Compound	Symmetry	Case	Method	Remark	Result
AgZn2InPo4	I-42m	-	RPBE	-	DFT-RPBE adsorption energy E_ads of H 1.13 eV
Hf6NiSb2	P-62m	-	RPBE	-	DFT-RPBE adsorption energy E_ads of H -1.108 eV
Ga2SiTe	I-42d	(110) surface	RPBE	-	DFT-RPBE adsorption energy E_ads of H -0.13 eV
(0001)-oriented MoS2 surface	P63/mmc	-	RPBE	-	DFT-RPBE adsorption energy E_ads of H 2.00 eV; DFT-RPBE adsorption energy E_ads of N 3.89 eV; RPBE adsorption energy difference E_ads(H) − E_ads(N) -1.89 eV
(110)-oriented chalcopyrite MgSnAs2 surface	I-42d	-	RPBE	-	DFT-RPBE adsorption energy E_ads of H 0.02 eV
(110)-oriented Heusler Pd2MnSn surface	-	slab: large	RPBE	-	DFT-RPBE adsorption energy E_ads of H -0.19 eV; adsorption energy of CO calculated with the RPBE functional -0.626 eV; RPBE adsorption energy difference ΔE_H − ΔE_CO 0.44 eV
Cu8Ag	I4/mmm	-	RPBE	relaxed again to a volume 8% larger than its try's	DFT-RPBE adsorption energy E_ads of H 0.04 eV; adsorption energy of OH calculated with the RPBE functional 0.13 eV
(11-20)-oriented Ti3Se4 surface	P63/m	slab: large	RPBE	-	DFT-RPBE adsorption energy E_ads of H -0.54 eV; DFT-RPBE adsorption energy E_ads of N -1.23 eV; RPBE adsorption energy difference E_ads(H) − E_ads(N) 0.69 eV
(131)-oriented Mn5B6 surface	Cmmm	-	RPBE	-	DFT-RPBE adsorption energy E_ads of H -0.37 eV; DFT-RPBE adsorption energy E_ads of Cl -0.45 eV; RPBE adsorption energy difference E_ads(H) − E_ads(Cl) 0.08 eV
(110)-oriented CrGa4 surface	Im-3m	-	RPBE	-	DFT-RPBE adsorption energy E_ads of H -0.50 eV
Fe2Co2Ge	R-3m	(01-15) surface	RPBE	-	DFT-RPBE adsorption energy E_ads of H -0.51 eV; adsorption energy of CH3 calculated with the RPBE functional 0.70 eV; RPBE adsorption energy difference ΔE_H − ΔE_CH3 -1.21 eV
(110)-oriented TiRu4Al3 surface	Im-3m	-	RPBE	-	DFT-RPBE adsorption energy E_ads of H -0.70 eV